DFT results

Q: What does PBEsol give for Tl4Sb3PS4 (space group #8)?
A: The ⟨dNN⟩ (Tl site, 4-fold coordination) is 2.991 Å.

Task: estimate the r2SCAN result for AlTlPAs (space group #8).
Answer: ⟨dNN⟩ (Tl site, 4-fold coordination) 2.643 Å